DFT results

HSE gives tetragonal Ag2ScBO4 (No. 82) an energy of formation of -1.87 eV/atom.

MACE-MPA-0 (machine-learned potential) gives tetragonal Sr2Li3Al4Si (No. 115) a bulk modulus of 38 GPa.

GGA-PBEsol predicts that rhombohedral LaCuGe2 (No. 166) has an energy of formation of -0.53 eV/atom.

GGA-PBEsol gives trigonal SrSbAsO6 (No. 149) (remark: doubtful) a hole mass (harmonic mean over directions) of 4.157 m_e.

HSE gives hexagonal BaCdOSe (No. 186) a computed band gap of 2.63 eV.

HSE gives tetragonal NbRuCo2 (No. 123) (+3% shear strain between [001] and [110]) a computed band gap of 0.00 eV.

rev-vdW-DF2 gives PbCdSn2Sb4 (I-4) a volume of 39.7 Å³/atom.

rev-vdW-DF2 predicts that orthorhombic La3LuSe4F4 (No. 44) has a mean electron mass of 2.23 m_e.

PET-OMAD-S (machine-learned potential) gives cubic Ti2MoRu (No. 225) (remark: without LO-TO splitting) a top optical phonon of 256 cm-1.

HSE predicts that Li2RaSiSe4 (I-42m) has a mean electron mass of 0.40 m_e.

TM gives β-Co2As2O7 (No. 12) (at 15 GPa) a largest spin moment on one atom of 2.655 μB.

MACE-MPA-0 (machine-learned potential) gives tetragonal Ba2IrO4 (No. 139) (remark: without LO-TO splitting) a top optical phonon of 488 cm-1.

GGA-PBEsol predicts that tetragonal Mg3BN3 (No. 123) (+2.4% shear strain between [110] and [001]) has an energy relative to the unstrained cell of 0.409 meV/atom and a shear stress of 0.519 GPa.

r²SCAN gives cubic Tl2SiF6 a volume of 16.6 Å³/atom.

r²SCAN gives PdNiO2 (R-3m) an energy of formation of -0.83 eV/atom.

GGA-PBEsol predicts that C54 TiSi2 (Fddd) (-3.6% biaxial strain in the (001) plane) (remark: without LO-TO splitting) has a top optical phonon of 451 cm-1.